Relaxed structures from a DFT study of the Cd vacancy at the Cd core of the 30° Shockley partial in CdTe (F-43m)

They can include metastable forms and reference structures, such as a clean host or a free molecule. Learned potentials proposed many of the starting structures, and made any amorphous part.

The defect in the perfect supercell (Cd287Te288, net moment 2 μB), relaxed in r2SCAN:
575
Lattice="24.0947 -22.7167 0 24.0947 22.7167 0 0 0 18.5481" pbc="T T T"
Te 24.097 -19.883 0
Cd 26.774 -18.933 0
Te 18.745 -16.103 0
Te 26.782 -16.091 -0.001
Cd 21.422 -15.151 0
Cd 29.461 -15.141 -0.001
Te 13.39 -12.313 0.001
Te 21.425 -12.309 0
Cd 16.068 -11.364 0.001
Cd 24.104 -11.36 0
Te 16.068 -8.523 0.001
Te 24.107 -8.519 0
Cd 10.708 -7.577 0.001
Cd 18.746 -7.574 0.001
Cd 26.788 -7.573 -0.002
Te 10.709 -4.736 0.001
Te 18.743 -4.733 0.001
Te 26.779 -4.733 -0.001
Cd 5.35 -3.789 0.001
Cd 13.386 -3.786 0.001
Cd 21.421 -3.784 0.001
Te 29.453 -0.95 0
Te 45.507 -0.961 0.001
Te 5.355 -0.949 0.001
Te 13.387 -0.946 0.001
Te 21.418 -0.943 0.001
Cd 8.032 0.002 0.001
Cd 16.064 0.006 0.001
Cd 24.097 0.001 0.001
Te 8.037 2.843 0
Te 16.064 2.846 0
Te 24.094 2.841 0.001
Te 32.13 2.832 0
Te 40.161 2.819 -0.001
Cd 10.714 3.798 0
Cd 18.738 3.803 -0.001
Cd 26.773 3.786 0.001
Cd 34.81 3.769 0
Cd 42.837 3.771 0
Te 10.72 6.637 0
Te 26.771 6.626 0.002
Te 34.809 6.612 0.001
Cd 21.412 7.586 0
Cd 29.449 7.569 0.002
Cd 37.485 7.562 0.001
Te 29.448 10.409 0.002
Cd 24.08 11.359 0.001
Cd 32.127 11.351 0.002
Cd 16.06 11.522 -0.002
Te 32.126 14.192 0.002
Cd 18.585 15.092 0.002
Cd 26.757 15.14 0
Te 26.768 17.981 0.001
Cd 24.087 22.708 0
Cd 38.904 -7.631 2.216
Cd 22.759 -18.935 2.319
Te 22.764 -16.093 2.318
Te 30.795 -16.091 2.319
Cd 17.407 -15.153 2.318
Cd 25.442 -15.145 2.318
Te 17.408 -12.311 2.318
Te 25.446 -12.304 2.317
Te 33.478 -12.299 2.316
Cd 12.05 -11.365 2.32
Cd 20.086 -11.361 2.318
Cd 28.127 -11.357 2.316
Cd 36.158 -11.334 2.298
Te 12.049 -8.524 2.32
Te 20.087 -8.52 2.319
Te 28.139 -8.517 2.311
Te 36.169 -8.503 2.308
Cd 14.727 -7.575 2.32
Cd 22.766 -7.572 2.318
Cd 30.828 -7.575 2.302
Te 38.814 -4.762 2.309
Te 6.691 -4.738 2.32
Te 14.726 -4.735 2.319
Te 22.76 -4.731 2.319
Te 30.8 -4.735 2.314
Cd 9.368 -3.789 2.319
Cd 17.403 -3.785 2.319
Cd 25.44 -3.787 2.317
Cd 33.487 -3.802 2.305
Cd 41.48 -3.81 2.3
Te 1.336 -0.951 2.319
Te 33.471 -0.957 2.314
Te 41.497 -0.961 2.318
Te 9.371 -0.948 2.319
Te 17.402 -0.944 2.319
Te 25.436 -0.946 2.32
Cd 4.013 -0.004 2.319
Cd 12.047 0.004 2.319
Cd 20.079 0.007 2.319
Cd 28.116 -0.003 2.318
Cd 36.158 -0.038 2.304
Cd 44.169 -0.011 2.319
Te 4.018 2.837 2.319
Te 12.049 2.843 2.318
Te 20.076 2.848 2.318
Te 28.112 2.838 2.32
Te 36.151 2.812 2.312
Te 44.177 2.832 2.319
Cd 6.695 3.787 2.319
Cd 14.725 3.799 2.317
Cd 22.755 3.791 2.32
Cd 30.791 3.78 2.318
Cd 38.824 3.77 2.317
Te 14.723 6.637 2.315
Te 22.752 6.63 2.319
Te 30.79 6.621 2.32
Te 38.825 6.613 2.318
Cd 9.378 7.581 2.318
Cd 17.393 7.607 2.307
Cd 25.43 7.574 2.321
Cd 33.469 7.562 2.32
Te 17.382 10.445 2.296
Te 25.428 10.413 2.319
Te 33.468 10.403 2.32
Cd 20.063 11.37 2.318
Cd 28.106 11.355 2.32
Te 20.043 14.205 2.299
Te 28.103 14.195 2.319
Cd 22.722 15.141 2.308
Cd 30.782 15.138 2.32
Te 22.746 17.981 2.316
Cd 25.422 18.924 2.318
Te 24.098 -19.88 4.638
Cd 26.774 -18.933 4.638
Te 18.747 -16.095 4.637
Te 26.777 -16.093 4.637
Cd 21.425 -15.147 4.637
Cd 29.456 -15.145 4.637
Te 13.392 -12.313 4.637
Te 21.427 -12.305 4.637
Te 29.458 -12.305 4.637
Cd 16.069 -11.363 4.638
Cd 24.106 -11.358 4.636
Cd 32.14 -11.358 4.633
Te 16.069 -8.522 4.638
Te 24.111 -8.518 4.635
Te 32.141 -8.519 4.634
Cd 10.706 -7.578 4.639
Cd 18.748 -7.573 4.638
Cd 26.794 -7.574 4.63
Cd 34.827 -7.578 4.619
Te 10.708 -4.738 4.638
Te 18.743 -4.732 4.638
Te 26.78 -4.734 4.635
Te 34.808 -4.736 4.636
Te 42.828 -4.736 4.632
Cd 5.348 -3.792 4.638
Cd 13.385 -3.787 4.638
Cd 21.421 -3.782 4.638
Cd 29.461 -3.792 4.632
Cd 37.494 -3.805 4.62
Te 5.353 -0.951 4.638
Te 29.455 -0.95 4.636
Te 37.486 -0.959 4.635
Te 45.512 -0.952 4.638
Te 13.386 -0.947 4.637
Te 21.417 -0.941 4.639
Cd 8.03 -0.002 4.638
Cd 16.062 0.006 4.637
Cd 24.097 0.002 4.638
Cd 32.136 -0.01 4.633
Cd 40.163 -0.013 4.635
Te 8.033 2.837 4.637
Te 16.062 2.845 4.636
Te 24.094 2.842 4.639
Te 32.132 2.832 4.636
Te 40.163 2.831 4.638
Cd 10.71 3.79 4.637
Cd 18.736 3.803 4.634
Cd 26.773 3.786 4.639
Cd 34.814 3.766 4.632
Cd 42.839 3.78 4.637
Te 10.712 6.627 4.637
Te 18.73 6.642 4.629
Te 26.77 6.626 4.64
Te 34.811 6.61 4.635
Cd 13.388 7.585 4.636
Cd 21.411 7.579 4.637
Cd 29.449 7.568 4.639
Cd 37.487 7.562 4.637
Te 13.386 10.419 4.63
Te 21.408 10.418 4.636
Te 29.447 10.409 4.639
Cd 32.127 11.35 4.64
Cd 16.064 11.37 4.633
Cd 24.085 11.361 4.637
Te 16.054 14.204 4.629
Te 24.076 14.2 4.63
Te 32.123 14.191 4.64
Cd 18.73 15.138 4.634
Cd 26.755 15.139 4.636
Te 26.766 17.98 4.637
Cd 21.406 18.922 4.637
Cd 24.092 22.712 4.638
Cd 22.759 -18.934 6.957
Te 22.762 -16.093 6.956
Te 30.792 -16.093 6.956
Cd 17.409 -15.149 6.956
Cd 25.439 -15.146 6.956
Te 17.41 -12.307 6.956
Te 25.441 -12.306 6.956
Te 33.471 -12.304 6.955
Cd 20.088 -11.359 6.956
Cd 28.121 -11.36 6.955
Te 12.049 -8.525 6.957
Te 20.091 -8.518 6.956
Te 28.123 -8.52 6.955
Te 36.141 -8.518 6.954
Cd 14.727 -7.576 6.956
Cd 22.772 -7.572 6.956
Cd 30.804 -7.575 6.954
Cd 38.817 -7.571 6.956
Te 6.689 -4.739 6.957
Te 14.726 -4.735 6.956
Te 22.762 -4.731 6.956
Te 30.794 -4.735 6.954
Te 38.818 -4.732 6.955
Cd 9.366 -3.791 6.957
Cd 17.403 -3.783 6.956
Cd 25.443 -3.788 6.955
Cd 33.475 -3.793 6.954
Cd 41.498 -3.798 6.956
Te 9.369 -0.951 6.956
Te 33.47 -0.951 6.955
Te 41.498 -0.954 6.957
Te 1.338 -0.95 6.957
Te 17.401 -0.943 6.956
Te 25.438 -0.947 6.956
Cd 4.015 -0.004 6.957
Cd 12.046 -0.001 6.956
Cd 20.077 0.011 6.957
Cd 28.118 -0.004 6.956
Cd 36.151 -0.015 6.956
Cd 44.173 -0.007 6.957
Te 4.018 2.836 6.956
Te 12.047 2.838 6.956
Te 28.115 2.836 6.956
Te 36.15 2.829 6.956
Te 44.177 2.835 6.957
Te 20.073 2.852 6.957
Cd 6.695 3.785 6.956
Cd 14.723 3.792 6.956
Cd 22.753 3.791 6.957
Cd 30.794 3.778 6.956
Cd 38.826 3.777 6.957
Te 14.722 6.63 6.956
Te 22.749 6.631 6.958
Te 30.792 6.619 6.957
Te 38.826 6.619 6.956
Cd 9.375 7.576 6.956
Cd 17.398 7.58 6.957
Cd 25.428 7.575 6.958
Cd 33.472 7.557 6.957
Te 17.395 10.417 6.958
Te 25.425 10.414 6.958
Te 33.469 10.399 6.957
Cd 12.058 11.361 6.955
Cd 20.071 11.363 6.958
Cd 28.104 11.356 6.958
Cd 36.146 11.35 6.957
Te 20.07 14.201 6.96
Te 28.097 14.196 6.958
Cd 22.747 15.142 6.958
Cd 30.777 15.137 6.957
Te 22.75 17.982 6.957
Cd 25.426 18.926 6.957
Te 24.097 -19.881 9.275
Cd 26.774 -18.933 9.275
Te 18.747 -16.095 9.275
Te 26.777 -16.093 9.275
Cd 21.425 -15.147 9.276
Cd 29.456 -15.145 9.275
Te 13.392 -12.313 9.276
Te 21.427 -12.306 9.275
Te 29.458 -12.306 9.274
Cd 16.069 -11.363 9.275
Cd 24.106 -11.358 9.276
Cd 32.139 -11.358 9.277
Te 16.07 -8.522 9.275
Te 24.11 -8.518 9.276
Te 32.139 -8.519 9.274
Cd 10.706 -7.578 9.275
Cd 18.748 -7.573 9.274
Cd 26.793 -7.574 9.279
Cd 34.824 -7.578 9.288
Te 10.708 -4.738 9.275
Te 18.744 -4.732 9.274
Te 26.78 -4.734 9.275
Te 34.807 -4.735 9.273
Te 42.827 -4.736 9.282
Cd 5.348 -3.792 9.276
Cd 13.385 -3.787 9.275
Cd 21.421 -3.782 9.274
Cd 29.461 -3.792 9.277
Cd 37.492 -3.805 9.289
Te 5.353 -0.952 9.276
Te 29.455 -0.951 9.275
Te 37.486 -0.959 9.276
Te 45.511 -0.952 9.276
Te 13.386 -0.947 9.275
Te 21.418 -0.941 9.274
Cd 8.03 -0.003 9.275
Cd 16.062 0.005 9.275
Cd 24.098 0.001 9.274
Cd 32.136 -0.01 9.278
Cd 40.163 -0.013 9.279
Te 8.033 2.837 9.275
Te 16.062 2.845 9.276
Te 24.094 2.841 9.275
Te 32.132 2.832 9.276
Te 40.163 2.831 9.276
Cd 10.71 3.789 9.275
Cd 18.736 3.803 9.279
Cd 26.773 3.785 9.274
Cd 34.814 3.766 9.281
Cd 42.839 3.78 9.276
Te 10.712 6.626 9.275
Te 18.73 6.643 9.286
Te 26.771 6.625 9.275
Te 34.811 6.61 9.278
Cd 13.388 7.585 9.276
Cd 21.411 7.579 9.279
Cd 29.45 7.568 9.275
Cd 37.487 7.562 9.276
Te 13.385 10.419 9.28
Te 21.407 10.418 9.281
Te 29.448 10.408 9.275
Cd 32.127 11.349 9.274
Cd 16.063 11.37 9.282
Cd 24.085 11.361 9.279
Te 16.052 14.204 9.285
Te 24.074 14.2 9.287
Te 32.123 14.19 9.275
Cd 18.728 15.139 9.283
Cd 26.754 15.139 9.28
Te 26.765 17.98 9.277
Cd 21.406 18.922 9.277
Cd 24.092 22.711 9.275
Cd 22.759 -18.936 11.594
Te 22.763 -16.094 11.594
Te 30.794 -16.091 11.593
Cd 17.407 -15.153 11.595
Cd 25.442 -15.145 11.594
Te 17.408 -12.311 11.594
Te 25.446 -12.304 11.595
Te 33.477 -12.3 11.594
Cd 12.05 -11.365 11.593
Cd 20.086 -11.361 11.594
Cd 28.126 -11.357 11.595
Cd 36.157 -11.334 11.611
Te 12.049 -8.524 11.593
Te 20.087 -8.52 11.593
Te 28.137 -8.517 11.599
Te 36.163 -8.504 11.599
Cd 14.727 -7.575 11.593
Cd 22.766 -7.572 11.593
Cd 30.825 -7.575 11.606
Te 38.812 -4.76 11.601
Te 6.691 -4.738 11.594
Te 14.726 -4.735 11.593
Te 22.76 -4.732 11.593
Te 30.799 -4.735 11.595
Cd 9.368 -3.789 11.594
Cd 17.403 -3.785 11.593
Cd 25.44 -3.787 11.594
Cd 33.486 -3.802 11.604
Cd 41.478 -3.811 11.613
Te 1.336 -0.952 11.595
Te 33.471 -0.958 11.596
Te 41.496 -0.961 11.595
Te 9.37 -0.949 11.594
Te 17.402 -0.944 11.593
Te 25.436 -0.947 11.593
Cd 4.013 -0.004 11.594
Cd 12.047 0.003 11.594
Cd 20.079 0.007 11.594
Cd 28.116 -0.004 11.594
Cd 36.157 -0.037 11.608
Cd 44.169 -0.012 11.595
Te 4.018 2.836 11.594
Te 12.049 2.843 11.594
Te 20.076 2.848 11.595
Te 28.113 2.837 11.593
Te 36.151 2.812 11.6
Te 44.177 2.832 11.594
Cd 6.695 3.786 11.593
Cd 14.725 3.798 11.595
Cd 22.756 3.791 11.594
Cd 30.791 3.78 11.594
Cd 38.824 3.77 11.596
Te 14.723 6.636 11.597
Te 22.753 6.63 11.596
Te 30.79 6.621 11.594
Te 38.825 6.613 11.595
Cd 9.377 7.581 11.594
Cd 17.392 7.607 11.608
Cd 25.431 7.573 11.594
Cd 33.469 7.561 11.594
Te 17.381 10.445 11.619
Te 25.428 10.412 11.596
Te 33.468 10.403 11.594
Cd 20.061 11.37 11.599
Cd 28.106 11.355 11.595
Te 20.039 14.205 11.621
Te 28.103 14.195 11.596
Cd 22.719 15.14 11.609
Cd 30.782 15.138 11.594
Te 22.745 17.98 11.598
Cd 25.422 18.924 11.596
Cd 38.893 -7.627 11.691
Te 24.096 -19.883 13.913
Cd 26.774 -18.933 13.913
Te 18.745 -16.103 13.913
Te 26.782 -16.091 13.913
Cd 21.422 -15.152 13.912
Cd 29.461 -15.142 13.913
Te 13.391 -12.313 13.912
Te 21.425 -12.31 13.912
Te 29.468 -12.301 13.913
Cd 16.068 -11.364 13.912
Cd 24.104 -11.36 13.912
Cd 32.149 -11.35 13.917
Te 16.068 -8.523 13.912
Te 24.107 -8.519 13.912
Te 32.178 -8.512 13.921
Cd 10.708 -7.577 13.912
Cd 18.746 -7.574 13.911
Cd 26.789 -7.574 13.912
Te 42.816 -4.757 13.925
Te 10.709 -4.736 13.912
Te 18.743 -4.733 13.912
Te 26.779 -4.734 13.912
Te 34.825 -4.75 13.91
Cd 5.35 -3.79 13.913
Cd 13.386 -3.786 13.912
Cd 21.421 -3.784 13.911
Cd 29.462 -3.792 13.915
Te 29.454 -0.951 13.912
Te 37.492 -1.001 13.923
Te 45.507 -0.961 13.913
Te 5.355 -0.949 13.913
Te 13.387 -0.946 13.912
Te 21.418 -0.944 13.912
Cd 8.032 0.002 13.912
Cd 16.064 0.006 13.912
Cd 24.097 0.001 13.912
Cd 32.136 -0.011 13.916
Cd 40.157 -0.028 13.919
Te 8.037 2.842 13.912
Te 16.064 2.846 13.912
Te 24.095 2.841 13.912
Te 32.13 2.832 13.912
Te 40.161 2.818 13.915
Cd 10.713 3.797 13.913
Cd 18.738 3.803 13.914
Cd 26.773 3.785 13.912
Cd 34.81 3.769 13.913
Cd 42.837 3.771 13.913
Te 10.719 6.636 13.912
Te 18.734 6.642 13.918
Te 26.771 6.625 13.912
Te 34.809 6.612 13.913
Cd 13.394 7.606 13.916
Cd 21.412 7.586 13.914
Cd 29.449 7.569 13.912
Cd 37.485 7.562 13.912
Te 13.402 10.438 13.922
Te 21.404 10.421 13.918
Te 29.449 10.409 13.913
Cd 24.08 11.359 13.914
Cd 32.127 11.351 13.912
Cd 16.055 11.514 13.921
Te 24.078 14.198 13.919
Te 32.126 14.192 13.912
Cd 18.591 15.099 13.925
Cd 26.756 15.14 13.915
Te 26.767 17.98 13.913
Cd 21.389 18.911 13.918
Cd 24.087 22.708 13.914
Cd 34.894 -7.607 13.992
Cd 37.541 -3.865 13.992
Te 15.91 14.305 14.128
Cd 22.75 -18.947 16.231
Te 22.759 -16.103 16.23
Te 30.811 -16.076 16.23
Cd 17.407 -15.154 16.23
Cd 25.437 -15.15 16.23
Te 17.407 -12.312 16.23
Te 25.444 -12.308 16.23
Te 33.513 -12.27 16.229
Cd 12.05 -11.365 16.231
Cd 20.085 -11.362 16.23
Cd 28.124 -11.359 16.23
Cd 36.184 -11.23 16.23
Te 12.05 -8.524 16.231
Te 20.086 -8.521 16.23
Te 28.133 -8.519 16.23
Te 36.384 -8.423 16.225
Cd 14.727 -7.575 16.23
Cd 22.765 -7.573 16.23
Cd 30.819 -7.578 16.229
Te 38.81 -4.991 16.227
Te 6.692 -4.737 16.231
Te 14.726 -4.734 16.23
Te 22.759 -4.732 16.23
Te 30.803 -4.736 16.229
Cd 41.39 -3.871 16.233
Cd 9.369 -3.788 16.231
Cd 17.403 -3.785 16.23
Cd 25.439 -3.787 16.23
Cd 33.498 -3.811 16.228
Te 33.472 -0.961 16.23
Te 41.48 -1.005 16.231
Te 1.339 -0.95 16.231
Te 9.372 -0.947 16.231
Te 17.403 -0.944 16.23
Te 25.435 -0.947 16.23
Cd 4.016 0.001 16.231
Cd 12.048 0.004 16.23
Cd 20.08 0.007 16.23
Cd 28.115 -0.003 16.23
Cd 36.156 -0.03 16.23
Cd 44.152 -0.039 16.231
Te 4.025 2.843 16.231
Te 12.051 2.844 16.23
Te 20.077 2.847 16.231
Te 28.112 2.837 16.231
Te 36.149 2.816 16.231
Te 44.168 2.811 16.231
Cd 6.703 3.799 16.23
Cd 14.726 3.8 16.23
Cd 22.756 3.792 16.231
Cd 30.791 3.78 16.23
Cd 38.823 3.77 16.23
Te 14.727 6.638 16.23
Te 22.753 6.63 16.231
Te 30.789 6.621 16.231
Te 38.824 6.613 16.231
Cd 9.397 7.606 16.23
Cd 17.394 7.62 16.231
Cd 25.43 7.574 16.231
Cd 33.468 7.562 16.231
Te 25.428 10.413 16.232
Te 33.468 10.403 16.231
Te 17.371 10.451 16.232
Cd 20.044 11.384 16.231
Cd 28.105 11.355 16.231
Te 20.033 14.215 16.235
Te 28.105 14.195 16.231
Cd 22.71 15.136 16.232
Cd 30.783 15.139 16.231
Te 22.748 17.978 16.231
Cd 25.423 18.925 16.231
Te 15.908 14.309 18.321
Te 29.469 -12.3 18.546
Cd 32.151 -11.349 18.541
Te 32.182 -8.511 18.535
Cd 34.901 -7.604 18.466
Te 42.817 -4.76 18.538
Te 34.827 -4.748 18.546
Cd 37.544 -3.866 18.468
Cd 29.462 -3.792 18.543
Te 37.493 -1.001 18.536
Cd 32.135 -0.011 18.543
Cd 40.158 -0.027 18.543
Te 18.734 6.642 18.543
Cd 13.394 7.609 18.544
Te 13.405 10.44 18.536
Te 21.404 10.422 18.544
Te 24.079 14.198 18.545
Cd 21.388 18.91 18.545
